rev-vdW-DF2 run on AlH3(N(CH3)3)(ads) → AlH3(ads) + N(CH3)3(ads) on RuAl(110) (Al/Ru-terminated) (remark: it probably has a faster way to split) finished: breaking Al-N bond distance at the TS = 3.63 Å, TS imaginary mode frequency with a frozen slab (absolute value) = 98 1/cm, net Bader charge of the adsorbate at the transition state = 0.53 e, zero-point energy contribution to the forward activation barrier = -0.09 eV
rev-vdW-DF2 run on reaction Al(N(CH3)2)3* → Al(N(CH3)2)2* + N(CH3)2* on Al/Ni-terminated NiAl(110) precovered with 2.4 dmap per nm², 1.64 nm² cell, dmap: 1-dimethylamino-2-propoxide (remark: the layer has a lower arrangement that the search missed; the surface itself rearranges; the layer rearranges into a higher form than its reference, and a lower one may exist) finished: breaking Al-N bond distance at the TS = 3.11 Å, TS imaginary mode frequency with a frozen slab (absolute value) = 104 1/cm, net Bader charge of the adsorbate at the transition state = -0.39 e, zero-point energy contribution to the forward activation barrier = -0.05 eV